Calculated properties

According to DD-r2SCAN, ruthenium at an interstitial site in 4H-SiC (net spin 0 μB at charge +2 and 1 μB at charge +1) (remark: the carrier changes its orbital on the way; such barriers missed their lab check, and real ones can be far lower) has a Marcus electron-capture barrier, q = +2 of 0.56 eV, a hole capture barrier E$_b$ (classical, CCD, initial charge state q = +1) of 1.30 eV and a Marcus hole-capture barrier, q = +1 of 2.17 eV.
According to r2SCAN, interstitial W in monoclinic HfO2 in P21/c (net spin 0 μB at charge +2 and 1 μB at charge +1) (remark: other motions may carry the capture; the carrier changes its orbital on the way; the host also self-traps holes; such barriers missed their lab check, and real ones can be far lower) has a Marcus hole-capture barrier, q = +1 of 0.66 eV.
At the DD-r2SCAN level, the selenium-nickel pair (Se$_{\mathrm{Si}}$–Ni$_{\mathrm{i}}$) in c-Si (net spin 0 μB at charge +2 and 1 μB at charge +1) (remark: such barriers missed their lab check, and real ones can be far lower) shows a Marcus electron-capture barrier, q = +2 of 2.27 eV, a hole capture barrier E$_b$ (classical, CCD, initial charge state q = +1) of 2.30 eV and a Marcus hole-capture barrier, q = +1 of 0.50 eV.